First-principles data

Q: What does r2SCAN+rVV10 give for La2SiAt2 (P-3m1)?
A: The mean electron effective mass is 0.40 m_e.

Q: What does r²SCAN give for cubic NbMo (Pm-3m, no. 221)?
A: The absorption of a small sphere in water (400 to 700 nm) is 12 μm²/μm³ and the absorption of a small sphere in water (700 to 1350 nm) is 3.8 μm²/μm³.

Task: estimate the r²SCAN result for orthorhombic Ba3Pd3Zn2 (Cmcm, no. 63).
Answer: states at the Fermi level 0.42 per eV per atom

Q: What does r2SCAN shifted to the HSE06 gap give for monoclinic Ag3ZnF8 (Cm, no. 8)?
A: The refractive index at long wavelengths is 2.13, the electronic permittivity is 4.53, the refractive index at 589 nm is 2.82, the birefringence at long wavelengths is 0.841, the birefringence at 589 nm is 1.664 and the onset of direct absorption at 1 per μm is 2.26 eV.

Task: estimate the r2SCAN+rVV10 result for triclinic C26H32B2N2P2 (P-1, no. 2).
Answer: electrons per atom (filled shells, P 3p) 2.5, band centre from the valence band top (filled shells, P 3p) -3.85 eV, electrons per atom (filled shells, N 2p) 3.6 and band centre from the valence band top (filled shells, N 2p) -2.93 eV

Q: What does HSE06 give for triclinic Gd3Y13O24 (P1, no. 1)?
A: The calculated least direct gap is 5.54 eV.

Task: estimate the HSE06 result for monoclinic K4ReO4 (C2/m, no. 12).
Answer: calculated band gap 1.57 eV

Task: estimate the r²SCAN result for rhombohedral Nb3V3Sb2 (R32, no. 155).
Answer: mean Bader basin volume (Nb) 16.7 Å³, mean Bader basin volume (V) 12.5 Å³ and mean Bader basin volume (Sb) 23.0 Å³

Task: estimate the r²SCAN result for trigonal RbWAsO6 (P312, no. 149).
Answer: distance to the next valence band 0.09 eV

Task: estimate the r2SCAN+rVV10 result for monoclinic LiOsCl6 (C2/m, no. 12).
Answer: electrons per atom (filled shells, Os 5d) 5.8, band centre from the valence band top (filled shells, Os 5d) -3.86 eV, electrons per atom (filled shells, Cl 3p) 5.3 and band centre from the valence band top (filled shells, Cl 3p) -2.30 eV

Q: What does r²SCAN give for Sc3Zr3IrTe2 (P-62m)?
A: The permittivity at 633 nm (ε1) is -0.67 and the permittivity at 633 nm (ε2) is 22.

Q: What does r²SCAN give for orthorhombic MgGaO(BO3) (Pnma, no. 62)?
A: The electrons per atom (filled shells, O 2p) is 5.1 and the band centre from the valence band top (filled shells, O 2p) is -3.16 eV.

Task: estimate the r²SCAN result for monoclinic CmSiS3 (P21/c, no. 14).
Answer: electron density of states mass 12 m_e, effective density of conduction states at 300 K 1.1e+21 per cm³, distance to the next conduction band of its spin 0.00 eV, distance to the conduction bottom of the other spin 0.41 eV, hole mass 1.2 m_e and hole density of states mass 0.88 m_e

Q: What does r²SCAN give for tetragonal HfMnAl5 (P4/mmm, no. 123)?
A: The plasma frequency is 2.65 eV, the rms Fermi velocity is 3.92 ×10⁵ m/s, the resistivity times mean free path is 30.5 ×10⁻¹⁶ Ω m², the lowest plasma frequency is 2.30 eV, the highest plasma frequency is 3.24 eV and the resistivity times mean free path along best axis is 20.7 ×10⁻¹⁶ Ω m².

Task: estimate the r²SCAN result for orthorhombic PdPt3Ga2 (Pmc21, no. 26).
Answer: mean Bader basin volume (Pd) 15.5 Å³, mean Bader basin volume (Pt) 17.7 Å³ and mean Bader basin volume (Ga) 10.2 Å³

Task: estimate the r²SCAN result for Sc5Ni4Ge4Si2 (Immm).
Answer: field gradient Vzz (Ni) 3.53 ×10²¹ V/m², field gradient's asymmetry (Ni) 0.48, quadrupole coupling size (Ni) 13.8 MHz, highest NQR line (Ni) 7.18 MHz, field gradient Vzz (Ge) 7.81 ×10²¹ V/m² and field gradient's asymmetry (Ge) 0.56

Q: What does r²SCAN give for monoclinic NiRhPd (Cm, no. 8)?
A: The states at the Fermi level per eV per atom of its element (Ni 3d) is 1.16, the states at the Fermi level per eV per atom of its element (Rh 4d) is 1.10 and the states at the Fermi level per eV per atom of its element (Pd 4d) is 0.63.

Q: What does r2SCAN+rVV10 give for monoclinic La6Au2ON (P21/c, no. 14) (remark: metallic, and in good metals electrons carry most of the heat)?
A: The bulk over shear modulus is 2.77, the longitudinal sound speed is 3.65 km/s, the transverse sound speed is 1.80 km/s, the mean sound speed is 2.02 km/s, the Debye temperature is 205 K and the minimum lattice thermal conductivity is 0.47 W/(m K).

Q: What does r2SCAN+U give for quadruple perovskite TmCu3Fe4O12 (Im-3, no. 204)?
A: The field gradient Vzz (Tm) is 0.00 ×10²¹ V/m², the field gradient Vzz (Cu) is -12.7 ×10²¹ V/m², the field gradient's asymmetry (Cu) is 0.34, the quadrupole coupling size (Cu) is 67.5 MHz, the highest NQR line (Cu) is 34.4 MHz and the field gradient Vzz (Fe) is -1.20 ×10²¹ V/m².

Q: What does r2SCAN+rVV10 give for monoclinic NaLiIn2I4 (P2/m, no. 10)?
A: The field gradient Vzz (Na) is 0.108 ×10²¹ V/m², the field gradient's asymmetry (Na) is 0.76, the quadrupole coupling size (Na) is 0.272 MHz, the highest NQR line (Na) is 0.149 MHz, the field gradient Vzz (Li) is 0.007 ×10²¹ V/m² and the field gradient's asymmetry (Li) is 0.23.

Task: estimate the r²SCAN result for tetragonal MgRuGe (I4mm, no. 107).
Answer: mean Bader charge (Mg) 1.60 e, mean Bader charge (Ru) -1.21 e and mean Bader charge (Ge) -0.39 e

Q: What does r2SCAN+rVV10 shifted to the HSE06 gap give for trigonal Bi2Sn2Te5 (P-3m1, no. 164)?
A: The refractive index at 589 nm (across c) is 4.69 and the refractive index at 589 nm (along c) is 5.21.

Task: estimate the r²SCAN result for tetragonal Mg5AgZn2 (I4/mcm, no. 140).
Answer: states at the Fermi level 0.26 per eV per atom

Q: What does r²SCAN give for orthorhombic NaPtUS3 (Cmcm, no. 63)?
A: The formation energy is -1.29 eV/atom.

Q: What does r²SCAN give for monoclinic Hf2Au6Zn (C2/m, no. 12)?
A: The permittivity at 633 nm (ε1) is 2.8 and the permittivity at 633 nm (ε2) is 18.

Q: What does r²SCAN give for tetragonal Ba2ScPd3As4 (P-4m2, no. 115)?
A: The mean Bader basin volume (Ba) is 25.2 Å³, the mean Bader basin volume (Sc) is 12.2 Å³, the mean Bader basin volume (Pd) is 20.9 Å³ and the mean Bader basin volume (As) is 23.9 Å³.

Q: What does r²SCAN give for orthorhombic Ba3GaAlSn2 (Imm2, no. 44)?
A: The elastic constant (C11) is 78.2 GPa, the elastic constant (C12) is 15.3 GPa, the elastic constant (C13) is 17.1 GPa, the elastic constant (C22) is 60.9 GPa, the elastic constant (C23) is 19.1 GPa and the elastic constant (C33) is 61.9 GPa.

Q: What does r²SCAN give for rhombohedral PdRh3Te6 (R3, no. 146)?
A: The nearest neighbours (Rh–Te) is 2.64 Å and the nearest neighbours (Pd–Te) is 2.69 Å.

Task: estimate the r²SCAN result for tetragonal LaGaSi (I41md, no. 109).
Answer: shear modulus 52.9 GPa, Young's modulus 130 GPa, Poisson ratio 0.23, density 5.84 g/cm³, hydrostatic bulk modulus 78.4 GPa and universal anisotropy index 0.61

Q: What does r2SCAN+rVV10 give for triclinic C12H28O4P2S4 (P-1, no. 2)?
A: The nearest neighbours (C–H) is 1.09 Å, the nearest neighbours (C–O) is 1.47 Å, the nearest neighbours (P–O) is 1.57 Å and the nearest neighbours (P–S) is 1.93 Å.

Task: estimate the r²SCAN result for Ag8Zn (I4/mmm).
Answer: plasma frequency 8.09 eV, rms Fermi velocity 12.7 ×10⁵ m/s, resistivity times mean free path 9.89 ×10⁻¹⁶ Ω m², lowest plasma frequency 7.98 eV, highest plasma frequency 8.31 eV and resistivity times mean free path along best axis 9.35 ×10⁻¹⁶ Ω m²

Task: estimate the r2SCAN+U+rVV10 result for monoclinic MgMnInCl5 (C2/c, no. 15).
Answer: hole mass (at 11° from [101]) 0.85 m_e, hole mass (along b) 1.5 m_e and hole mass (at 7° from [10−1]) 6.1 m_e